{"formula": "Re2FeSn3", "sg": "Cmmm", "case": "using the Mn2FeSn3 cell parameters", "xc": "GGA-PBEsol", "avg. NN distance r_NN [Å]": 2.626, "Re-site bond length averaged over the 10 nearest neighbours [Å]": 2.656}
{"formula": "rock-salt zinc oxide", "sg": "Fm-3m", "case": "uniaxial strain ∥ [001]: +1%, transverse dimensions constant", "xc": "HSE", "avg. NN distance r_NN [Å]": 2.137, "distance from zinc to the closest atom in its first coordination shell [Å]": 2.137, "maximum first-shell Zn–neighbour separation r_max [Å]": 2.159}
{"formula": "L10 IrMn", "sg": "P4/mmm", "case": "applied [110]–[001] shear of +5.4%", "xc": "r²SCAN", "avg. NN distance r_NN [Å]": 2.579, "distance from manganese to the closest atom in its first coordination shell [Å]": 2.579, "maximum first-shell Mn–neighbour separation r_max [Å]": 2.762}
{"formula": "V8Rh", "sg": "I4/mmm", "case": "+2.4% uniaxial strain along [001], other dimensions held", "xc": "r²SCAN", "avg. NN distance r_NN [Å]": 2.579, "distance from rhodium to the closest atom in its first coordination shell [Å]": 2.624, "maximum first-shell Rh–neighbour separation r_max [Å]": 2.624}
{"formula": "dihafnium silicide", "sg": "I4/mcm", "case": "+2.4% biaxial (001) strain at constant perpendicular cell length", "xc": "r²SCAN", "avg. NN distance r_NN [Å]": 2.759, "distance from hafnium to the closest atom in its first coordination shell [Å]": 2.846, "maximum first-shell Hf–neighbour separation r_max [Å]": 3.586}
{"formula": "Ti3Ta3C2N4", "sg": "P3m1", "case": "using the Ti3V3C2N4 cell parameters", "xc": "r²SCAN", "avg. NN distance r_NN [Å]": 2.073, "Ta-site bond length averaged over the 6 nearest neighbours [Å]": 2.129}
{"formula": "AlB2-type niobium diboride", "case": "applied [11-20]–[0001] shear of +1.2%", "xc": "r²SCAN", "avg. NN distance r_NN [Å]": 2.004, "distance from niobium to the closest atom in its first coordination shell [Å]": 2.430, "maximum first-shell Nb–neighbour separation r_max [Å]": 2.456}
{"formula": "tetragonal BaO2", "sg": "I4/mmm", "case": "-4.5% biaxial strain in the (110) plane, other dimensions held", "xc": "HSE", "avg. NN distance r_NN [Å]": 1.818, "distance from barium to the closest atom in its first coordination shell [Å]": 2.549, "maximum first-shell Ba–neighbour separation r_max [Å]": 2.786}
{"formula": "quicklime", "case": "+2% biaxial (110) strain at constant perpendicular cell length", "xc": "r²SCAN", "avg. NN distance r_NN [Å]": 2.429, "distance from oxygen to the closest atom in its first coordination shell [Å]": 2.429, "maximum first-shell O–neighbour separation r_max [Å]": 2.453}
{"formula": "Ca4GeAs", "sg": "P4/mmm", "case": "on the lattice of Ca4SnAs", "xc": "r²SCAN", "avg. NN distance r_NN [Å]": 3.135, "Ge-site bond length averaged over the 8 nearest neighbours [Å]": 3.131}
{"formula": "Ti6O", "sg": "P-31m", "case": "uniaxial strain ∥ [11-20]: +2%, transverse dimensions constant", "xc": "r²SCAN", "avg. NN distance r_NN [Å]": 2.096, "distance from titanium to the closest atom in its first coordination shell [Å]": 2.089, "maximum first-shell Ti–neighbour separation r_max [Å]": 2.114}
{"formula": "CsKSe", "sg": "P4/nmm", "case": "using the CsKS cell parameters", "xc": "HSE", "avg. NN distance r_NN [Å]": 3.270, "Se-site bond length averaged over the 9 nearest neighbours [Å]": 3.484}
{"formula": "CaZn2P2", "sg": "P-3m1", "case": "+3% biaxial (0001) strain at constant perpendicular cell length", "xc": "GGA-PBEsol", "avg. NN distance r_NN [Å]": 2.566, "distance from zinc to the closest atom in its first coordination shell [Å]": 2.468, "maximum first-shell Zn–neighbour separation r_max [Å]": 2.504}
{"formula": "Ga4P2AsSb", "sg": "P-42m", "case": "using the In4P2AsSb cell parameters", "xc": "r²SCAN", "avg. NN distance r_NN [Å]": 2.624, "Ga-site bond length averaged over the 4 nearest neighbours [Å]": 2.651}
{"formula": "SnPb3F4Br4", "sg": "Cm", "case": "uniaxial strain ∥ [010]: +1.6%, transverse dimensions constant", "xc": "rVV10", "avg. NN distance r_NN [Å]": 2.588, "distance from tin to the closest atom in its first coordination shell [Å]": 2.202, "maximum first-shell Sn–neighbour separation r_max [Å]": 2.365}
{"formula": "Co2ZnGe2", "sg": "P-3m1", "case": "using the Co2SiGe2 cell parameters", "xc": "r²SCAN", "avg. NN distance r_NN [Å]": 2.379, "Zn-site bond length averaged over the 6 nearest neighbours [Å]": 2.404}